Within DFT-r2SCAN, NdLiGeO₄ (No. 60) is found to have an a-axis hole effective mass of 2.4 m_0, a hole effective mass along c of 2.8 m_0 and a m_h* along b of 25 m_0.